DFT results

Compound & Space group & System & Functional & Remark & Result \\
\hline
Ru$_2$SrP$_2$ & I4/mmm, No. 139 & r2SCAN-optimized geometry & r²SCAN + SOC + Boltzmann transport with a constant mean free path & not checked against measurements & orbital MR (B ⊥ I, Bλ = 100 T nm, three-axis average) 0.34 %; orbital MR (B ⊥ I, Bλ = 1000 T nm, three-axis average) 17 %; longitudinal orbital magnetoresistance Δρ/ρ at Bℓ = 100 T nm, averaged over three axes 0.048 %; longitudinal orbital magnetoresistance Δρ/ρ at Bℓ = 1000 T nm, averaged over three axes 1.7 % \\
aqueous oxidation of the Si-H bond of Si(AsH2)(SiH3)(OH)-H (a cluster model of silicon with arsenic) by HO2⁻ & - & 1 M etchant, +3 explicit H2O, multi-step oxidation & ωB97M-V/SMD//B3LYP-D4 & this method missed its lab check & electronic energy change on forming the reactant complex from the isolated reactants -68.7 kJ mol⁻¹; electronic energy of TS1 (Si–O bond formation) relative to the isolated reactants -48.2 kJ mol⁻¹; electronic energy ΔE of the addition intermediate referenced to the free reactants -75.6 kJ mol⁻¹; relative electronic energy of the product complex (separated reactants set to zero) -511.2 kJ mol⁻¹ \\
3C-SiC & F-43m & interstitial As, in the lowest form on its migration path & DFT (r2SCAN) & a rival form or path lies close; not checked against measurements & min eig(P$_{ij}$), elastic dipole tensor, q = +1, E$_F$ − E$_{VBM}$ = 0 (positive for expansion) 32.6 eV; median eigenvalue of P$_{ij}$ for q = +1 and E$_F$ = E$_v$ (positive = lattice expansion) 35.5 eV; maximum eigenvalue of the elastic dipole tensor P$_{ij}$ for q = +1 and E$_F$ = E$_{VBM}$ (positive = expansive) 50.9 eV \\
La,Ta-codoped polar orthorhombic ZrO$_2$ (Pca2₁) with 3.12% La and 3.12% Ta on the cation sites & - & 0 GPa, Zr$_{30}$LaTaO$_{64}$ quasirandom supercell, single configuration & r²SCAN+rVV10 & - & ECN of La 6.8; mean bond distance of La to its bonded neighbours 2.369 Å; ECN of Zr 6.7; mean bond distance of Zr to its bonded neighbours 2.147 Å; ECN of Ta 6.5; mean bond distance of Ta to its bonded neighbours 2.046 Å \\
the aqueous equilibrium [Y(H2O)8]³⁺ ⇌ [Y(OH)(H2O)7]²⁺ + H⁺ & - & - & PBE0-D3(BJ)/SMD//B3LYP-D4 with 12 explicit outer waters & the same calculation in ωB97M-V/SMD missed its lab check; the method's mean absolute error on like measurements is 2.2 log units & acid ionization constant (pK_a) at 25 °C 4.6 \\
a-SiO$_2$ slab with 4.1 surface OH per nm² & - & Mo(CO)6 adsorbed on a full inhibitor layer of methanesulfonic acid (bound by MeSO3H + OH* → CH3SO3* + H2O; 3.4 per nm²), supercell area of 1.45 nm² & transition-state theory on HSE06-D3(BJ)//r²SCAN+rVV10 & not checked against measurements; one patch of a glass that a learned potential made; the slab has a lower form; with estimated vibrations & Arrhenius activation energy of molecular desorption at 250 °C 0.56 eV; 150 °C rate constant for desorption as the intact molecule, as log10(k/s⁻¹) 9.7; 250 °C rate constant for desorption as the intact molecule, as log10(k/s⁻¹) 11.0; 350 °C rate constant for desorption as the intact molecule, as log10(k/s⁻¹) 11.9 \\
CH$_2$C(CH)CH* → CHC(CH)CH* + H* on the Si-terminated (10$\bar{1}$1) surface of hexagonal MoSi$_2$ & - & - & RPBE//rev-vdW-DF2 & not checked against measurements & energy change of the surface reaction, each species adsorbed on its own 0.22 eV \\
IGZO (InGaZnO$_4$) & P2/m, No. 10 & nearest-neighbor W$_{\mathrm{In}}$–V$_{\mathrm{In}}$ pair, Ga and Zn ordered in rows, charge +1, spin 1/2, on the In site with 6 O at a mean 2.19 Å and the In site with 6 O at a mean 2.19 Å, about C1 symmetry, nucleus: O with 1 Zn at 2.02 Å and 2 In at 2.22 to 2.23 Å, with the most spin & DD-PBE0 on HSE06 geometries & - & ¹⁷O A$_{iso}$ -50.3 MHz; b(¹⁷O) in A∥ = a + 2b -133 MHz; e²qQ/h for ¹⁷O -14.7 MHz; Voronoi spin population of the atom 0.930 electrons \\
β-silicon nitride & - & nearest-neighbor C$_{\mathrm{Si}}$–V$_{\mathrm{Si}}$ pair, charge 0, spin 1, about C1 symmetry, nucleus: Si with 4 N at 1.70 to 1.80 Å, 1.7 Å from the atom with the most spin & r²SCAN on HSE06 geometries & the ground state is unsure; the isotropic part lacks core polarization & ²⁹Si a$_{iso}$ 15.3 MHz; axial component b of the ²⁹Si hyperfine tensor (A∥ = a + 2b) -0.72 MHz \\
I⁻ production by DEA to gas-phase GaF$_2$I with GaF$_2$ as the neutral fragment & - & - & CCSD(T)//ωB97X-D3(BJ) & not checked against measurements & thermochemical threshold at 0 K 0.01 eV \\
SiGe (F-43m) at 6.25% P occupancy of the Ge site (1.5×10²¹ P atoms per cm³) & - & ordered alloy supercell, periodic charge-neutral doping, pristine r2SCAN lattice constants, SOC not included & TASK on r²SCAN geometries & the same calculation in HSE06 missed its lab check & computed shift in bandgap energy from the undoped to the doped crystal (host-like band edges) -0.022 eV \\
isolated neutral Ne–Tc atom pair & - & lowest potential curve found, separated-atom asymptote set to zero & scalar-relativistic LDA & not checked against measurements & energy relative to the separated atoms at R = 1.8 Å 2.174 eV; energy relative to the separated atoms at R = 2 Å 0.881 eV; energy relative to the separated atoms at R = 2.2 Å 0.346 eV; energy relative to the separated atoms at R = 2.4 Å 0.119 eV; energy relative to the separated atoms at R = 2.6 Å 0.021 eV; energy relative to the separated atoms at R = 2.8 Å -0.020 eV \\